Calculated properties

According to DFT-r2SCAN, In₂AlAs₂Sb(010) in #44 (d_slab = 6.4 Å) has an electron affinity of 4.6 eV.
According to SevenNet-0+D3(BJ) (machine-learned potential), a neutral Cuᵢ center in Hf₃SnO₈ in #215 (24-site supercell, all Δμ = 0 relative to the elemental phases) has a formation energy of 5.6 eV.
At the DFT (LDA) level, a 2D slab of In₃AlGa₂S₃Se₃ shows a mean in-plane Young's modulus of the sheet of 67.68 N/m.
According to DFT-PBEsol, CoAg(112̄0) in #187 (d_slab = 5.3 Å) has a surface energy of 1.3 J/m2.
At the DFT-PBEsol level, Ga3Al2AsSb4 in Cm (remark: doubtful) shows a density of states within about 0.4 eV of the Fermi level of 0.033 states/eV per atom.
According to DFT-PBE, PtPdSi₂(100) in #31 (d_slab = 3.6 Å) (remark: doubtful: it includes the strain energy of another functional's geometry) has a surface energy of 1.1 J/m2.
At the DFT-PBE level, MgGeO₃ in #12 shows a lattice constant a of 12.88 Å, a lattice constant b of 3.067 Å and a lattice constant c of 5.845 Å.
According to WC, a neutral V_Ti center in TiNi₅ in #216 (simulation box of 24 atoms) has a density of states within about 0.4 eV of the Fermi level of 1.351 states/eV per atom.
At the AM05 level, TiAu₂(001) in #139 (d_slab = 12.7 Å) shows a density of states within about 0.2 eV of the Fermi level of 1.091 states/eV per atom, a spin polarisation near the Fermi level of 10.84 % and a largest spin moment on one atom of 0.319 μB.
At the MACE-MPA-0 (machine-learned potential) level, a neutral P vacancy (site 2 of 3) in In2PAs in Cm (24-atom cell, from the pure elements) shows a formation energy of 1.9 eV.
At the DFT (LDA) level, AlGaB₃N₂P₃ in #8 shows a volume of 12 Å³/atom.
According to DFT (LDA), Sr₂CaF₆(112̄0) in #164 (d_slab = 5.9 Å) has a surface energy of 0.7 J/m2.